DFT results

Formula  Space group  System  Functional  Remark  Surface formation energy [J/m^2]
(001)-oriented wolframite-type ScTaO4 surface  P2/c  5.1-Å-thick slab  LDA  doubtful: it includes the strain energy of another functional's geometry  1.50